We ran r²SCAN on Sm2TiO5 (space group Pnma) and found that its mass density is 6.24 g/cm³ and its energy relative to competing phases is -25 meV per atom.

When hexagonal Ga₁₂SrO₁₉ (space group P6₃mc, No. 186) is calculated with r²SCAN, the mass density is 6.14 g/cm³, the energy relative to competing phases is -3 meV per atom and the cohesive energy is 4.98 eV per atom.

We ran r²SCAN on BeCN2 (space group Pbcm) and found that its mass density is 2.13 g/cm³ and its cohesive energy is 5.76 eV per atom.

We ran r²SCAN on Fe2VAl (space group R3m) and found that its mass density is 6.94 g/cm³, its energy relative to competing phases is 35 meV per atom and its cohesive energy is 4.63 eV per atom.

We ran r2SCAN+rVV10 on trigonal Hf₂Ga₂MgSe₈ (space group P3̄m1, No. 164) and found that its mass density is 5.97 g/cm³, its energy relative to competing phases is 14 meV per atom and its cohesive energy is 4.49 eV per atom.

When tetragonal NiLaGe (space group P4/nmm, No. 129) is calculated with r²SCAN, the mass density is 7.14 g/cm³, the energy relative to competing phases is 51 meV per atom, the cohesive energy is 4.87 eV per atom and the electronic DOS g(EF) is 0.76 per eV per atom.

When rhombohedral ordered Hf₀.₅Zr₀.₅N (space group R3̄m, No. 166) is calculated with r²SCAN, the mass density is 10.44 g/cm³, the cohesive energy is 7.33 eV per atom and the electronic DOS g(EF) is 0.309 per eV per atom.

When Ga3PSe3 (space group Cmc21) is calculated with r2SCAN+rVV10, the mass density is 4.89 g/cm³ and the cohesive energy is 3.59 eV per atom.

We ran r2SCAN+U+rVV10 on monoclinic CuGeO₃ (space group P2/m, No. 10) and found that its mass density is 4.86 g/cm³ and its energy relative to competing phases is 77 meV per atom. When CuGeO3 (Pmma) is measured, the density is 5.1 g/cm³ (300 K).

When Pt3Ge (space group C2/m) is calculated with r²SCAN, the mass density is 17.77 g/cm³, the energy relative to competing phases is 3 meV per atom, the cohesive energy is 5.55 eV per atom and the electronic DOS g(EF) is 0.18 per eV per atom.

We ran r²SCAN on tetragonal Ga₂IrMn (space group I4/mmm, No. 139) and found that its mass density is 11.41 g/cm³, its energy relative to competing phases is 67 meV per atom, its cohesive energy is 4.39 eV per atom and its electronic DOS g(EF) is 0.40 per eV per atom.

When NaTi9Ta4NS25 (space group P3) is calculated with r²SCAN, the mass density is 3.74 g/cm³, the energy relative to competing phases is 22 meV per atom, the cohesive energy is 5.26 eV per atom and the electronic DOS g(EF) is 0.36 per eV per atom.

When cubic Li₃Cr₂As₃O₁₂ (space group Ia3̄d, No. 230) is calculated with r2SCAN+U, the mass density is 4.23 g/cm³ and the energy relative to competing phases is 9 meV per atom.

When monoclinic Al₃Cd₂Be₁₂Au₁₆Cu₂Ir₁₀ (space group Cm, No. 8) is calculated with r²SCAN, the mass density is 15.10 g/cm³, the energy relative to competing phases is 17 meV per atom, the cohesive energy is 4.69 eV per atom and the electronic DOS g(EF) is 0.20 per eV per atom.

We ran r²SCAN on monoclinic NbRu₂O₆ (space group C2/m, No. 12) and found that its mass density is 6.57 g/cm³, its cohesive energy is 5.79 eV per atom and its electronic DOS g(EF) is 0.283 per eV per atom.

We ran GGA-PBEsol on Ta3RhGe2C (space group Fd-3m) and found that its mass density is 13.54 g/cm³, its energy relative to competing phases is -11 meV per atom and its electronic DOS g(EF) is 0.43 per eV per atom.